Simulation summary

DFT (r2SCAN) predicts that TiNb6In [Pm-3] has a density of states within about 0.2 eV of the Fermi energy of 1.176 states/eV per atom.
DFT-LDA gives In2Sn2BiSb [P-4m2] a volume per atom of 31.2 Å^3/atom.
DFT (PBEsol) predicts that Hf2TaWC4 [I4/mmm] has a density of states within about 0.2 eV of the Fermi energy of 0.280 states/eV per atom, a polycrystalline shear modulus in the Voigt-Reuss-Hill approximation of 218.5 GPa, a Hill Young's modulus E_H of 529.8 GPa, a C11 of 674.9 GPa, a C12 of 130.2 GPa and a C13 of 114.3 GPa.
DFT (PBEsol) gives Cu3GeS4 [I-42m] a density of states within about 0.2 eV of the Fermi energy of 0.528 states/eV per atom.